r²SCAN+rVV10 run on palladium selenite [C2/m, no. 12], at T = 600 K finished: lattice thermal conductivity = 2.1 W/mK, phonon thermal conductivity of the isotopically pure crystal = 2.1 W/mK, lattice thermal conductivity at a grain size of 100 nm = 1.8 W/mK, lattice thermal diffusivity = 0.79 mm²/s, CV = 2.62 MJ/(m³ K), anharmonic linewidth/frequency (heat-capacity-weighted, %) = 5.1
r²SCAN + SOC run on In₄Cu₃AgTe₈ [P1, no. 1] (remark: The undoped crystal's own electrons and holes change the coefficient by 10 μV/K or more up to 10¹⁸ per cm³ at 600 K and up to 10¹⁹ at 900 K, and the second set's often at heavier doping and lower temperature too. Those values, of which some even have their sign reversed, hang on the gap, and on giving electrons and holes the same relaxation time. r2SCAN usually makes a gap too narrow. HSE06 gives these bands a gap of 0.75 eV) finished: intrinsic Seebeck coefficient at room temperature = -398 μV K⁻¹, intrinsic Seebeck coefficient at 600 K = -193 μV K⁻¹, intrinsic Seebeck coefficient at 900 K = -137 μV K⁻¹